Calculated properties

When the (010) surface of Ga5AlP4As2 in Cm (5.8 Å film) is calculated with DFT-LDA, the electron affinity (EA) is 5.23 eV.
When a (100) slab of HgZn₂SSe₂ in I4̄m2 (6.0 Å film) is calculated with r2SCAN meta-GGA, the electron affinity (EA) is 4.11 eV.
We ran AM05 on a sulfur substitutional on selenium (SSe) (next to 2 Hf and 1 Te) in a sheet of HfTeSe₄ (1 in 24) and found that its electron affinity (EA) is 4.58 eV.
When a (112̄0) slab of In₂Al₂AsSb₃ in P3m1 (6.6 Å film) is calculated with DFT (PBEsol), the electron affinity (EA) is 4.47 eV.
When a (010) slab of ordered Ba₀.₅Ca₀.₅O in Pnma (7.3 Å film) is calculated with r2SCAN meta-GGA, the electron affinity (EA) is 0.96 eV.
When a (112̄0) slab of SrMg₂P₂ (strontium magnesium phosphide) in P3̄m1 (6.4 Å film) is calculated with HSE06 hybrid DFT, the electron affinity (EA) is 2.94 eV.
We ran N12-SX on a (110) film of LiCl (about 12 Å thick, with Ag for the outermost Li) and found that its electron affinity (EA) is 3.43 eV.
We ran r2SCAN meta-GGA on the (010) surface of MgCdZn2Se4 in Cm (8.2 Å film) and found that its electron affinity (EA) is 3.70 eV.
When a two-dimensional (2D) nanosheet of HgTeCl in P1̄ (3 layers) is calculated with r2SCAN+D3(BJ)+SOC, the electron affinity (EA) is 4.41 eV.
We ran DFT-LDA on a (112̄0) slab of wurtsalt ZnZrN₂ (9.8 Å film) and found that its electron affinity (EA) is 2.56 eV.
We ran HISS on a two-dimensional (2D) nanosheet of CrSeBr and found that its electron affinity (EA) is 5.18 eV.
When a (010) slab of Sc₂Zr₂O₇ (scandium zirconium oxide) in C2/m (4.4 Å film) is calculated with rSCAN, the electron affinity (EA) is 2.41 eV.
We ran HSE06+D3(BJ) on a two-dimensional (2D) nanosheet of kermesite (Sb₂OS₂) (2 layers) and found that its electron affinity (EA) is 3.39 eV.
We ran r2SCAN meta-GGA on the (11-20) surface of RbAmO2F2 in R-3m (4.2 Å film) and found that its electron affinity (EA) is 3.23 eV.
We ran r2SCAN meta-GGA on a two-dimensional (2D) nanosheet of In₂Sb₄Se₄Te₅ (remark: doubtful) and found that its electron affinity (EA) is 4.75 eV.
We ran MS1 on a two-dimensional (2D) nanosheet of ZrSn₂Se₆ (zirconium tin selenide) and found that its electron affinity (EA) is 5.67 eV.
We ran TM on a (100) surface slab of K₂NaNbSe₄ (potassium sodium niobium selenide) (about 12 Å thick (on the ordered crystal's own axes), with Te for the outermost Se) and found that its electron affinity (EA) is 4.21 eV.
We ran DFT (PBEsol) on the (110) surface of SrHN in I4mm (15.9 Å film) and found that its electron affinity (EA) is 1.26 eV.
When a (110) slab of SnPo in F4̄3m (12.7 Å film) is calculated with DFT (PBEsol), the electron affinity (EA) is 4.36 eV.
When a (100) slab of Sr₂ScO₃F in P4/nmm (4.0 Å film) is calculated with DFT (PBEsol), the electron affinity (EA) is 1.35 eV.
When a (110) slab of InMnI₃ (indium manganese iodide) in C2/m (8.5 Å film) is calculated with optB88-vdW (remark: not the ground state), the electron affinity (EA) is 4.47 eV.
We ran WC on a (010) slab of PbSnS₂ (lead tin sulfide) in C2/m (16.4 Å film) (remark: doubtful: the cells may differ in a second way, such as a distortion that only some of them made, so their differences needn't come from the stated change) and found that its electron affinity (EA) is 3.49 eV.
We ran HSE06 hybrid DFT on a (001) slab of TlCl (thallium chloride) in Fm3̄m (19.0 Å film) and found that its electron affinity (EA) is 2.33 eV.
We ran r2SCAN+D3(BJ) on a (100) slab of MgCu₂GeSe₄ in I4̄2m (11.4 Å film) and found that its electron affinity (EA) is 5.16 eV.
We ran TASK on an antimony substitutional on bismuth (SbBi) (site 1 of 2) in a sheet of SnGeBi₄Te₈ (25% Sb) and found that its electron affinity (EA) is 3.81 eV.
We ran HSE06 hybrid DFT on a (010) slab of intermetallic LiCaBi in Pnma (11.7 Å film) and found that its electron affinity (EA) is 2.65 eV.
When a (112̄0) slab of CdInPSe in R3m (8.4 Å film) is calculated with r2SCAN meta-GGA, the electron affinity (EA) is 4.04 eV.
We ran HSE06+D3 on a sheet of W2S2SeTe in Cm (1 layer) (remark: doubtful) and found that its electron affinity (EA) is 3.78 eV.
When a two-dimensional (2D) nanosheet of B₇N₄P₃ in Cm (2 layers) is calculated with HISS (remark: doubtful), the electron affinity (EA) is 2.99 eV.
When the (001) surface of BeTl2GeTe4 in I-42m (16.4 Å film) is calculated with HSE06 hybrid DFT, the electron affinity (EA) is 4.33 eV.
We ran r2SCAN meta-GGA on a (100) slab of InGa₄P₄Sb in Imm2 (7.9 Å film) and found that its electron affinity (EA) is 3.91 eV.
When a (100) slab of K₄AgCl₅ (potassium silver chloride) in I4 (14.3 Å film) is calculated with N12-SX, the electron affinity (EA) is 1.62 eV.